First-principles data

DFT-r2SCAN run on HgGeSe (Pmn21), (100) surface, 9.7 Å film finished: surface energy = 0.2 J/m2
v2-sregTM run on CrV2WN4 (P-6m2) finished: density of states within about 0.4 eV of the Fermi level = 0.533 states/eV per atom
r²SCAN+rVV10 run on Cu2HfSe2Te (C2/m), (110) surface, 3.8 Å film finished: ionization potential = 5.6 eV
DFT-PBEsol run on ordered In0.25Al0.75As0.5P0.5 (Pmm2) finished: volume = 23 Å³/atom